Computed values

BiSbBr₆ (C2), sheet, 1L / vdW-DF-cx / ΔHf -0.88 eV per atom